Computed values

Task: estimate the r2SCAN+rVV10 result for C₃H₅N₃O₅Sr in #46.
Answer: per-atom electron population of the occupied H(1s) states 0.4 and occupied H 1s band centre relative to the VBM -6.88 eV

Q: What does r2SCAN+U give for Ba₂NiOsO₆ in #225?
A: The per-atom electron population of the occupied Ba(5p) states is 5.9, the Ba 5p-band center vs. E_F (occupied states) is -11.57 eV, the per-atom electron population of the occupied Ni(3d) states is 8.1, the Ni 3d-band center vs. E_F (occupied states) is -4.30 eV, the per-atom electron population of the occupied Os(5d) states is 5.1 and the Os 5d-band center vs. E_F (occupied states) is -5.32 eV.

Task: estimate the r2SCAN meta-GGA result for ordered ZnGa₀.₅Al₁.₅ in #194.
Answer: per-atom electron population of the occupied Al(3p) states 2.4 and Al 3p-band center vs. E_F (occupied states) -4.64 eV

Task: estimate the r2SCAN+rVV10 result for Ag2SnCl4 in I41/amd.
Answer: per-atom electron population of the occupied Ag(4d) states 9.9, occupied Ag 4d band centre relative to the VBM -1.99 eV, per-atom electron population of the occupied Sn(5s) states 2.0, occupied Sn 5s band centre relative to the VBM -4.85 eV, per-atom electron population of the occupied Sn(5p) states 1.3 and per-atom electron population of the occupied Cl(3p) states 5.5

Q: What does r2SCAN+rVV10 give for Na₃AmBr₆ in #146?
A: The per-atom electron population of the occupied Am(6d) states is 1.9, the per-atom electron population of the occupied Am(5f) states is 6.3, the occupied Am 5f band centre relative to the VBM is -0.71 eV, the per-atom electron population of the occupied Br(4p) states is 5.5 and the occupied Br 4p band centre relative to the VBM is -1.92 eV.

Task: estimate the r2SCAN+rVV10 result for CsAgHgS₂ in #67.
Answer: per-atom electron population of the occupied S(3p) states 5.0 and occupied S 3p band centre relative to the VBM -2.20 eV

Task: estimate the r2SCAN meta-GGA result for BaNb₃O₇N in #8.
Answer: per-atom electron population of the occupied Ba(5p) states 5.9, occupied Ba 5p band centre relative to the VBM -11.54 eV, per-atom electron population of the occupied Nb(4d) states 2.6, occupied Nb 4d band centre relative to the VBM -4.22 eV, per-atom electron population of the occupied O(2p) states 4.9 and occupied O 2p band centre relative to the VBM -3.30 eV

Q: What does r2SCAN meta-GGA give for Nb2W3 in I4/mmm?
A: The per-atom electron population of the occupied Nb(4d) states is 4.2, the Nb 4d-band center vs. E_F (occupied states) is -2.24 eV, the per-atom electron population of the occupied W(5d) states is 4.9 and the W 5d-band center vs. E_F (occupied states) is -2.28 eV.